crystal & symmetry & system & theory & remark & result \\
\hline
Ta on Hf's site in free-standing monolayer 1T-HfSe2 & - & - & DFT-HSE06 & not checked against measurements & formation energy when neutral (from bcc Ta and hcp Hf) 2.36 eV \\
amorphous-phase InGaZnO4 & - & O atom (bonded to 2 In, 1 Ga and 1 Zn; to 1 In, 1 Ga and 1 Zn without the defect; 3.55 Å from the defect) at an O vacancy holding one H (charge +1; as H on metal; the missing O was bonded to 1 In and 3 Zn; nearest metals Zn at 1.9 Å, Zn at 2.0 Å, In at 2.0 Å, Zn at 2.8 Å and Zn at 3.3 Å) & DFT-r2SCAN & not checked against measurements; a learned potential made the glass; includes a lasting rearrangement of the glass; without the cell's charged background, about 0.2 eV higher per unit of positive charge; with the core hole its sign may differ & initial-state O 1s core-level binding energy shift relative to the O average in the defect-free film 0.13 eV; initial-state O 1s core-level binding energy shift relative to the same atom in the defect-free structure 0.07 eV \\
one Pt atom on free-standing monolayer h-BN with a single B vacancy whose 3 rim atoms are replaced by O & - & - & r2SCAN+rVV10 & not checked against measurements & E_b for penetration through the sheet, from the landing site 2.05 eV \\
CH* → C* + H* on Ru(0001) & - & - & optB88-vdW//rev-vdW-DF2 & the same calculation in rev-vdW-DF2 missed its lab check & barrier height from the adsorbed reactant to the transition state 0.90 eV \\
the reaction SiH3Br* → SiH2Br* + H* on Si-terminated tetragonal MoSi2(112) & - & - & harmonic transition-state theory on RPBE//rev-vdW-DF2 & the reactant is unbound in this method, so this means little & log10 of the rate constant of the forward reaction in s⁻¹ at 200 °C 6.5; log10 of the rate constant of the forward reaction in s⁻¹ at 300 °C 7.3; log10 of the rate constant of the forward reaction in s⁻¹ at 400 °C 7.9 \\
Σ13 (31-40) twin boundary in WC-type MoP & - & - & PBEsol + Landauer transport & the same calculation in r2SCAN missed its lab check on pure metals' clean boundaries & RA 3.42 fΩ m²; mean reflection coefficient for electrons 67.9 %; Landauer conductance per unit area 0.1987 ×10¹⁵ S/m² \\
AlN & P63mc, no. 186 & ordered alloy with Be substituting for 1 of 8 Al atoms, wurtzite, charge-neutral Al7BeN8 supercell, space group P3m1, (10-10)[-12-10] shear, other stress components relaxed & RPBE & - & shear force per unit deformed area at 21% shear strain 15.2 GPa; shear force per unit deformed area at 23.3% shear strain 15.5 GPa; shear force per unit deformed area at 24.5% shear strain 15.3 GPa; shear force per unit deformed area at 26.2% shear strain 14.9 GPa; shear force per unit deformed area at 28% shear strain 13.9 GPa \\
Si dangling bond (backed by two Si and one O) with added F near the interface of HfO2/nitrided SiO2 on Si(001) & - & in the silicon layer, 0.4 Å away from interface 4 with SiO2, bottom (001) face & HISS & one site in one model; the site was built around H, so may be tight; a lower structure may be missing; not checked against measurements & energy gain on capture of a free F atom (positive if bound) without change of the charge state 0 6.31 eV; F binding energy with respect to the isolated atom, Fermi energy at the valence-band edge of Si (positive if binding is favourable) 5.97 eV; E_bind (isolated F atom reference, E_F = E_V + E_g/2 of Si, > 0 if bound) 6.31 eV; F binding energy with respect to the isolated atom, Fermi energy at the conduction-band edge of Si (positive if binding is favourable) 6.31 eV \\
clean α-Al2O3(0001) slab & - & C atom (bonded to 2 H and 2 C; one of 2 alike) of intact adsorbed Ru(EtCp)2, 0.73 nm⁻² coverage & PBEsol ΔSCF on r2SCAN+rVV10 geometries & not checked against measurements & core-level C 1s binding-energy shift (relative to C bonded to 2 H and 2 C in gaseous Ru(EtCp)2) -0.07 eV \\
gaseous GeHF⁻ & - & doublet, anion of: fluorogermylene & ωB97X-D3(BJ) & - & ω_harm (mode 1 of 3, numbered by increasing wavenumber) 513 cm⁻¹; ω_harm (mode 2 of 3, numbered by increasing wavenumber) 712 cm⁻¹; ω_harm (mode 3 of 3, numbered by increasing wavenumber) 1725 cm⁻¹ \\
otherwise H-covered 4H-SiC(11-20) & - & reaction SiCl2(g) → SiCl2* (addition to dangling bonds; the Si atom bridges the two sites) at two bonded surface atoms (bare Si and bare C), A = 1.07 nm² per surface cell & r2SCAN+rVV10 & this method missed its lab check on barriers; no saddle was found & activation energy from the start of the reaction path 0.00 eV \\
α-Ge & - & O at a substitutional site (OGe), at the measured lattice, charge -2, Cs symmetry, local vibrational mode: the 2nd highest of 2 & DFT-r2SCAN & - & kinetic energy fraction of the mode localized on the larger contributor of the 2 Ge neighbors at 1.82 Å from the defect O 0.32; fraction of the mode's kinetic energy on a Ge atom 1.82 Å from the defect's O atom (smaller fraction of 2 such atoms) 0.32; mode kinetic energy fraction on the defect O 0.28; tilt of the defect O atom's oscillation direction away from ⟨111⟩ 21 degrees \\
Si(110)/SiO2 interface & - & Si dangling bond (backed by three Si, a centre of the Pb family) near the interface, 0.8 Å into the Si from interface 2, total charge 0, reaction: Si• + H2 → Si-H + H & RPBE & one path at one site in one model; the released atom ends up bonded, not free; the same calculation in HSE06 missed its lab check & forward energy barrier 0.90 eV; reverse energy barrier 0.26 eV; total-energy change from initial to final state 0.64 eV \\
gaseous PbF4 & - & name: lead tetrafluoride & ωB97M-V without VV10//ωB97X-D3(BJ) & - & molecular dipole moment 0.02 D \\
gas-phase reaction TaCl3(NMe2)2 → TaCl3(NMe2) + NMe2 & - & - & ωB97M-V//PBE0-D3(BJ) & not checked against measurements & reaction enthalpy for bond cleavage at 298 K 288.0 kJ/mol; reaction free energy at 298 K and 1 bar 229 kJ/mol; reaction free energy at 500 K and 1 bar 189 kJ/mol; reaction free energy at 700 K and 1 bar 150 kJ/mol \\
the gas-phase dissociative ionization e⁻ + SiH(NSi2H6) → SiH⁺ + NSi2H6 + 2 e⁻ & - & - & CCSD(T)//ωB97X-D3(BJ) & not checked against measurements & thermochemical threshold at 0 K 12.61 eV \\
ferroelectric orthorhombic HfO2 & - & H-H pair (H_i–H_i), charge +1, spin 1/2, about C1 symmetry, nucleus: Hf with 7 O at 2.05 to 2.22 Å, 4.63 Å from the atom with the most spin & PBEsol on HSE06 geometries & hardly checked against measurements for such a metal; this charge is never the stable one; the electron may be partly the host's own; the orbital term is left out, and may be large; the isotropic part lacks core polarization & ¹⁷⁷Hf isotropic hyperfine parameter a_iso 38.1 MHz; dipolar ¹⁷⁷Hf hyperfine coupling constant T (A∥ = a_iso + 2T) 1.02 MHz \\
bare MgO(100) & - & C atom (bonded to H, N and 2 C; one of 2 alike) of intact adsorbed SiH3(NiPr2), coverage 0.71 per nm² & r2SCAN on r2SCAN+rVV10 geometries & - & C Bader charge (ground state) 0.38 e; final-state partial charge on C from Bader analysis, including the charge of the core hole -0.72 e; increase in the adsorbate's Bader electron population with the core hole (an overestimate of the charge transfer) 0.11; max–min spread in initial-state C 1s chemical shifts among like atoms 0.17 eV \\
isolated neutral S–Sr diatomic system & - & lowest electronic state found, unrestricted calculation & scalar-relativistic r2SCAN & - & net number of unpaired spins at a separation of 0.2 Å 0.00; net number of unpaired spins at a separation of 0.25 Å 0.00; net number of unpaired spins at a separation of 0.3 Å 0.00; net number of unpaired spins at a separation of 0.35 Å 0.00; net number of unpaired spins at a separation of 0.4 Å 0.00; net number of unpaired spins at a separation of 0.45 Å 0.00 \\
gaseous AuCl(N2) & - & name: chloro(dinitrogen)gold & ωB97M-V without VV10//ωB97X-D3(BJ) & - & molecular dipole moment 5.07 D \\
Al in place of Hf paired with a vacancy of O at the 180° domain wall on (110) in polar orthorhombic (Pca21) Hf0.5Zr0.5O2 & - & with the tetragonal pattern reversed and the polar layers in register, cations ordered in planes that alternate along c, charge +1, defect at (0, 0, 0) and (0.25, -0.25, 0.25) of the non-polar parent's cell, 3-fold O site, one defect per 74 Å² of wall & r2SCAN on r2SCAN+rVV10 geometries & not checked against measurements; uncorrected for its images' field, which can attract the wall & defect binding energy at the domain wall, where positive values favour binding 0.667 eV; absolute energy difference between the two domains 0.000 eV \\
amorphous Al2O3 on amorphous InGaZnO4 & - & O atom (bonded to 2 Ga at 1.92 to 1.93 Å and 2 Zn at 1.97 to 2.01 Å; 3.5 Å into the amorphous InGaZnO4 from the interface) in a stack & HSE06 ΔSCF & atoms' shifts narrowly missed their lab check; one small model of the interface & O 1s core-level shift with respect to the mean binding energy in the a-InGaZnO4 interior 1.42 eV \\
CF2 adsorbed on GaN(0001) with NH2 on 3/4 of the top Ga atoms and NH3 on the remaining 1/4 & - & coverage 0.95 per nm², reacted: CHF2 (with H from the surface, on N) & ωB97M-V//r2SCAN+rVV10 & not checked against measurements; the slab has an unscreened polarization field; other products may be lower & E_ads for reactive adsorption from the gas phase (negative if exothermic) -2.55 eV \\
hexagonal VSi2 & P6222, no. 180 & Ti on the vanadium site (Ti_V) & DFT-r2SCAN & not checked against measurements & formation energy above that of the most favorable Ti site, at the V-rich extreme where the formation energy of a native defect falls to zero 0.15 eV; formation energy above that of the most favorable Ti site, at the Si-rich extreme where the formation energy of a native defect falls to zero 0.00 eV; formation energy above that of the most favorable Ti site, for chemical potentials at the middle of their allowed range 0.00 eV \\
aqueous [Ni(C2H3O3)(H2O)4]⁺ & - & octahedral, triplet, ligand bound by 1 alcohol OH and 1 carboxyl O, protonated at coordinated alcohol O; ligand, in any protonation state: glycolate & ωB97M-V/SMD//B3LYP-D4 with no outer waters & - & Ni–O(carboxyl) Wiberg bond index 0.21; Wiberg bond order from Ni to the ligand's alcohol OH 0.16; Ni–OH2 Wiberg bond index 0.16 \\
C at the Σ11 (113)[1-10] symmetric tilt grain boundary in fcc Rh & - & interstitial, 2.78 solute atoms per nm² & DFT-r2SCAN & - & d_min(C-Rh) 2.06 angstrom; carbon solute charge by Bader partitioning -0.59 e; solute-induced expansion normal to the boundary (relative to the clean boundary) 0.12 angstrom \\
isolated neutral Y–In diatomic system & - & lowest-energy electronic state found & scalar-relativistic r2SCAN & - & HOMO level at 0.3 Å separation -4.49 eV; HOMO level at 0.35 Å separation -4.55 eV; HOMO level at 0.4 Å separation -3.52 eV; HOMO level at 0.45 Å separation -4.06 eV; HOMO level at 0.5 Å separation -3.92 eV; HOMO level at 0.6 Å separation -4.11 eV \\
rock-salt TaC & Fm-3m & vanadium (V, which isn't a vacancy) on Ta's site & RPBE & not checked against measurements & trace of the relaxation volume tensor -3.3 Å³; local moment of the impurity atom 0.4 μ_B; difference in total spin moment between the defective and perfect supercells, M(defect) − M(perfect) 0.4 μ_B; dE_f/dε for biaxial strain in the (001) plane, tension positive 106 meV/%; strain derivative of the defect formation energy under uniaxial tension along [100] 45 meV/% \\
gaseous IrMeF2 & - & name: difluoro(methyl)iridium & ωB97X-D3(BJ) & - & Hirshfeld charge of the iridium atom 0.40 e; Hirshfeld partial charge on the methyl (Me) ligand 0.03 e; Hirshfeld charge on each F atom -0.21 e; Hirshfeld spin on Ir 1.59; integrated Hirshfeld spin density on the methyl group 0.01; per-atom F Hirshfeld spin population 0.20 \\
interstitial H in a stack of amorphous HfO2 and amorphous SiO2 between TiN(001) electrodes with 1.7 more O per nm² & - & 10.4 Å from the electrode's outer plane at interface 2 (with the amorphous SiO2) and 0.5 Å from the boundary between the oxides, in the amorphous SiO2, 8.6×10¹³ per cm² & LAK & one site in one model & Bader electrons gained by the electrode from the defect -0.52; charge state of the H atom by Bader charge partitioning -0.74 e \\
gas-phase ion-pair formation e⁻ + MoOCl(NMe2) → MoO(NMe2)⁺ + Cl⁻ + e⁻ & - & - & PBE0-D3(BJ)//ωB97X-D3(BJ) & not checked against measurements; a ground state's spin is unsure & thermochemical threshold at 0 K 8.09 eV \\
Ni_Al in RhAl(110) (Al/Rh-terminated, site depth 2.2 Å) & - & - & r2SCAN+rVV10 on rescaled rev-vdW-DF2 geometries & the same calculation in rev-vdW-DF2 missed its lab check on pure metals & substitutional incorporation energy of Ni from its ferromagnetic elemental solid, with the displaced Al placed in solid Al 2.50 eV; E_segr from a like site at 4.3 Å depth to this site (negative if exothermic) 0.10 eV \\